BN in P-6m2, O substituting for N (site 1 of 2), 1 in 18 by rev-vdW-DF2 => lattice parameter along the a axis 2.511 Å, c-axis length 6.406 Å, average nearest-neighbor distance at the 3-coordinate dopant site 1.498 Å, per-atom volume change ΔV/V_0 -1.075 %
HfZrTi2O8 in P2 by r²SCAN => calculated maximum gap around the Fermi energy 3.245 eV, calculated energy gap between occupied and unoccupied states 3.245 eV
TiTaC (11-20) surface in R3m, d_slab = 7.7 Å by GGA-PBEsol => work function 3.41 eV
MnSiSb2 in P3m1 by LDA => electronic DOS in a window of about ±0.2 eV centered on the Fermi energy 0.453 states/eV per atom, mean magnitude of the group velocity on the Fermi surface 4.373 10⁵ m/s, spin polarisation in the vicinity of the Fermi level -30.36 %, maximum spin magnetic moment on a single atom 3.986 μ_B
Ga2AlInAs2Sb2 in Pm by r²SCAN (remark: doubtful: it includes the strain energy of another functional's geometry) => formation enthalpy -0.34 eV per atom
HfZr2GeO8 in Pm, neutral O vacancy (site 4 of 8), 24 atoms per supercell, pure elements as reference by r²SCAN (remark: doubtful: it includes the strain energy of another functional's geometry) => defect formation enthalpy ΔH_f 3.65 eV
InGaSSe in R3m by HSE06@PBE => calculated min. direct gap 1.332 eV
TiO2 in Cmmm, V substituting for Ti (site 2 of 2), under +3% of biaxial strain in the (110) plane, 1 in 8 by LDA => lattice parameter along the a axis 6.321 Å, lattice parameter b 6.634 Å, c-axis length 3.011 Å, average nearest-neighbor distance at the 6-coordinate dopant site 1.931 Å, per-atom volume change ΔV/V_0 -0.450 %
SnI2 in R-3m by rVV10 => volume per atom 41.6 A^3/atom
SnSiGe2 in P3m1, Ga at the Sn position, 1 in every 9 substituted by LDA => lattice parameter along the a axis 4.053 Å, c-axis length 6.731 Å, average nearest-neighbor distance at the 4-coordinate dopant site 2.392 Å, per-atom volume change ΔV/V_0 -1.528 %
alpha-cristobalite GeO2 (100) surface, d_slab = 5.0 Å by GGA-PBE => calculated band gap 3.62 eV; vs experimental value: bulk GeO2 (rutile, P42/mnm): band gap = 4.68 eV
Ba2SrHfTi2O9 in Cmmm by GGA-PBEsol => formation enthalpy -3.33 eV per atom